1. amorphous InZnO_x (In/Zn = 1/3), O atom (neighbours Zn at 2.04 Å (which has 4 O), Zn at 2.04 Å (5 O), In at 2.11 Å (6 O), In at 2.21 Å (6 O)), defect-free, quenched sample 2, 1 eV broadening, energy scale calibrated to ZnO's measured peak: r²SCAN with half a core hole (remark: such values missed their lab check; a learned potential made the glass) O K-edge XANES onset energy at σ = 0.25 Mb 531.52 eV, intensity-weighted mean energy of the O K-edge absorption (528–548 eV) 538.38 eV, photon energy of the 1st of 2 absorption maxima at the oxygen K edge 533.6 eV, energy position of oxygen K-edge XANES peak 2 of 2 538.8 eV